Calculated properties

At the DFT-HSE06 level, an N vacancy near the interface of SiO2 on Si3N4 (4.6 Å into the amorphous Si3N4 from interface 1, at a site bonded to 3 Si) (remark: one site in one model; the glass itself may hold the carrier; not converged with the cell's size; this method missed its lab check; includes rebonding) shows an energy of the vertical -2 → -3 charge transition level measured from the valence band edge of amorphous Si3N4 of 5.29 eV, a reorganisation energy released in charge state -3 after vertical charge transition from -2 of 1.09 eV, an energy of the vertical -3 → -2 charge transition level measured from the valence band edge of amorphous Si3N4 of 2.78 eV, a reorganisation energy released in charge state -2 after vertical charge transition from -3 of 1.42 eV and a configuration coordinate displacement ΔQ for the -2/-3 transition of 11.2 amu^½ Å.